Simulation summary

| crystal | system | theory | remark | result |
|---|---|---|---|---|
| diamond (carbon) | magnesium at a substitutional site next to oxygen at a substitutional site, charge +2, spin 1, about C3v symmetry, nucleus: C with 4 C at 1.52 to 1.55 Å, 2.32 Å from the atom with the most spin, mean of 3 alike | r2SCAN on HSE06 geometries | in a test radical the isotropic part was over 25% off the all-electron value | carbon-13 contact hyperfine coupling 13.2 MHz; anisotropic ¹³C HFC A_aniso (A∥ = A_iso + 2A_aniso) 2.69 MHz |
| 4H-silicon carbide | gallium incorporated on the silicon sublattice, 4H polytype, charge 0, spin 1/2, on the hexagonal site of Si, about C1 symmetry, nucleus: C with 4 Si at 1.89 to 1.90 Å, 6.27 Å from the atom with the most spin | PBEsol on HSE06 geometries | - | carbon-13 contact hyperfine coupling 3.11 MHz; anisotropic ¹³C HFC A_aniso (A∥ = A_iso + 2A_aniso) 5.10 MHz; site spin magnetisation (Voronoi-cell integration) 0.046 electrons |